First-principles data

r2SCAN+D4 gives rhombohedral CuLiS (R-3m) a net spin moment of 0.00 μ_B/atom.

DFT-r2SCAN gives triclinic Pt9PdSb2Se6 (P1) a volumetric mass density of 12.23 g cm⁻³, a cohesive energy per atom of 4.55 eV atom⁻¹ and a density of states at the Fermi energy of 0.345 per eV per atom.